alpha-cristobalite SiO₂ (101) surface carrying 4.9 × 10¹⁴ single silanols/cm², band of the antisymmetric Si-O stretch of O bonded to two Si (one mode per cell) at the reacting site after the step O-H* + Si(nPr)Cl3 → O-Si(nPr)Cl2* + HCl, 1.6 nm² surface cell / rev-vdW-DF2 (remark: not checked against measurements; the product may have lower forms) / infrared intensity (per cell, field normal to the surface) 300 km/mol
clean (2 × 1) Si(001) surface, band of the Si-H stretch of SiH bonded to Ge and two Si (one mode per cell) at the reacting site after the step Si2H6(g) → Si2H5* + H* (at the two atoms of one dimer (bare Si and bare Ge)), 2.4 nm² surface cell / r2SCAN+rVV10 (remark: not checked against measurements; this method's intensities are noisy on Si and Ge, and weak ones by twofold or more; the product may have lower forms) / infrared intensity (per cell, field normal to the surface) 9.8 km/mol
AlN(101̄0) slab with a single H adsorbed on every top-layer N and a single NH₂ on every top-layer Al, band of the antisymmetric N-H stretch of weakly hydrogen-bonded NH2 bonded to Al and Hf (one mode per cell) at the reacting site after the step N-H* + Hf(NEtMe)4 → N-Hf(NEtMe)3* + HNEtMe, 0.9 nm² surface cell / PBEsol (remark: not checked against measurements; the product may have lower forms) / infrared intensity (per cell, field normal to the surface) 1.5 km/mol
hydroxylated α-Al₂O₃(0001) with a bridging OH density of 15.3 nm⁻², band of the rock of CH3 bonded to Si (mixed with the bend of OH bonded to two Al; the 2nd highest in wavenumber of 3 such; 2 modes per cell) at the reacting site after the step O-H* + SiMe3Cl → O-SiMe3* + HCl, 1.4 nm² surface cell / HSE06-D3(BJ) (remark: not checked against measurements; the product may have lower forms) / infrared intensity (per cell, field normal to the surface) 14 km/mol
β-Si₃N₄(0001) surface terminated with 6.0 NH₂ and 6.0 NH per nm², band of the N-H stretch of weakly hydrogen-bonded NH bonded to two Si (mixed with the N-H stretch of hydrogen-bonded NH bonded to two Si; one mode per cell) at the reacting site after the step Mo(CO)6 → Mo(CO)5* + CO, 1.5 nm² surface cell / r2SCAN+rVV10 (remark: not checked against measurements; the product may have lower forms) / infrared intensity (per cell, field normal to the surface) 0.1 km/mol
dimerized Ge(100) slab (2×1 reconstruction, one terminal H per dimer atom), band of the C-H stretch of CH2 bonded to C and N (mixed with the symmetric C-H stretch of CH3 bonded to N; antisymmetric C-H stretch of CH2 bonded to C and N; the lower in wavenumber of 2 such; one mode per cell) at the reacting site after the step Ge-H* + Hf(NEtMe)4 → Ge-Hf(NEtMe)3* + HNEtMe, 1.3 nm² surface cell / r2SCAN+rVV10 (remark: not checked against measurements; this method's intensities are noisy on Si and Ge, and weak ones by twofold or more; the product may have lower forms) / infrared intensity (per cell, field normal to the surface) 0.1 km/mol
hydroxylated monoclinic HfO2(-111), with 2.3 terminal OH and 2.3 bridging OH per nm², band of the bend of OH bonded to two Hf (the higher in wavenumber of 2 such; one mode per cell) at the reacting site before the step Mo(CO)6 → Mo(CO)5* + CO, 1.3 nm² cell / rev-vdW-DF2 (remark: not checked against measurements) / infrared intensity (per cell, field normal to the surface) 0.2 km/mol
hydrogen-covered (100) face of Si₀.₅Ge₀.₅ (2×1 phase, one H bound to each dimer atom), band of the Ge-H stretch of GeH bonded to Ge and two Si (one mode per cell) at the reacting site before the step Si-H* + Hf(NMe2)4 → Si-Hf(NMe2)3* + HNMe2, 1.2 nm² surface cell / PBEsol (remark: not checked against measurements; one random arrangement of the alloy) / infrared intensity (per cell, field normal to the surface) 26 km/mol